transition-state theory on CCSD(T)//PBE0-D3(BJ) run on gas-phase reaction MoCpEt(CO)3 + NH3 → MoEt(NH2)(CO)3 + CpH (remark: not checked against measurements; the saddle lies below the separated products; the barrier from the reactants' complex may be much higher) finished: log10 k_eff (s⁻¹) per molecule at 100 Pa co-reactant pressure and 200 °C = -19.4, log10 k_eff (s⁻¹) per molecule at 100 Pa co-reactant pressure and 300 °C = -15.6, log10 k_eff (s⁻¹) per molecule at 100 Pa co-reactant pressure and 400 °C = -12.9
transition-state theory on CCSD(T)//PBE0-D3(BJ) run on the gas-phase reaction BH3 + H2S → BH2(SH) + H2 (remark: not checked against measurements; the barrier from the reactants' complex may be much higher) finished: log10 k_eff (s⁻¹) per molecule at 100 Pa co-reactant pressure and 200 °C = 0.6, log10 k_eff (s⁻¹) per molecule at 100 Pa co-reactant pressure and 300 °C = 1.1, log10 k_eff (s⁻¹) per molecule at 100 Pa co-reactant pressure and 400 °C = 1.5
transition-state theory on ωB97M-V//PBE0-D3(BJ) run on the gas-phase reaction SiMe(OMe)3 + H2O → SiMe(OH)(OMe)2 + MeOH (remark: not checked against measurements; the barrier from the reactants' complex may be much higher) finished: log10 k_eff (s⁻¹) per molecule at 100 Pa co-reactant pressure and 200 °C = -9.4, log10 k_eff (s⁻¹) per molecule at 100 Pa co-reactant pressure and 300 °C = -7.5, log10 k_eff (s⁻¹) per molecule at 100 Pa co-reactant pressure and 400 °C = -6.1
transition-state theory on ωB97M-V//PBE0-D3(BJ) run on gas-phase reaction Mg(iPr-amd)2 + NH3 → Mg(NH2)(iPr-amd) + HiPr-amd, iPr-amd: N,N'-diisopropylacetamidinato (remark: not checked against measurements; the saddle lies below the separated products; the reactants first form a complex; the barrier from the reactants' complex may be much higher) finished: log10 k_eff (s⁻¹) per molecule at 100 Pa co-reactant pressure and 200 °C = -2.6, log10 k_eff (s⁻¹) per molecule at 100 Pa co-reactant pressure and 300 °C = -0.3, log10 k_eff (s⁻¹) per molecule at 100 Pa co-reactant pressure and 400 °C = 1.4
transition-state theory on ωB97M(2)//PBE0-D3(BJ) run on gas-phase reaction Ga(OEt)3 + H2O → Ga(OH)(OEt)2 + EtOH (remark: not checked against measurements; the saddle lies below the separated products; the reactants first form a complex; the barrier from the reactants' complex may be much higher) finished: log10 k_eff (s⁻¹) per molecule at 100 Pa co-reactant pressure and 200 °C = 5.7, log10 k_eff (s⁻¹) per molecule at 100 Pa co-reactant pressure and 300 °C = 5.1, log10 k_eff (s⁻¹) per molecule at 100 Pa co-reactant pressure and 400 °C = 4.7
transition-state theory on ωB97M(2)//PBE0-D3(BJ) run on gas-phase reaction CaCp2 + H2O → CaCp(OH) + CpH (remark: not checked against measurements; the saddle lies below the separated products; the barrier from the reactants' complex may be much higher) finished: log10 k_eff (s⁻¹) per molecule at 100 Pa co-reactant pressure and 200 °C = 0.3, log10 k_eff (s⁻¹) per molecule at 100 Pa co-reactant pressure and 300 °C = 0.8, log10 k_eff (s⁻¹) per molecule at 100 Pa co-reactant pressure and 400 °C = 1.2
transition-state theory on ωB97M(2)//PBE0-D3(BJ) run on gas-phase reaction TiMe4 + HF → TiMe3F + CH4 (remark: not checked against measurements; the reactants first form a complex; the barrier from the reactants' complex may be much higher) finished: log10 k_eff (s⁻¹) per molecule at 100 Pa co-reactant pressure and 200 °C = 3.8, log10 k_eff (s⁻¹) per molecule at 100 Pa co-reactant pressure and 300 °C = 3.7, log10 k_eff (s⁻¹) per molecule at 100 Pa co-reactant pressure and 400 °C = 3.6
transition-state theory on ωB97M-V//PBE0-D3(BJ) run on the gas-phase reaction SiMe3Cl + HF → SiMe3F + HCl (remark: not checked against measurements; the barrier from the reactants' complex may be much higher) finished: log10 k_eff (s⁻¹) per molecule at 100 Pa co-reactant pressure and 200 °C = -8.8, log10 k_eff (s⁻¹) per molecule at 100 Pa co-reactant pressure and 300 °C = -6.7, log10 k_eff (s⁻¹) per molecule at 100 Pa co-reactant pressure and 400 °C = -5.3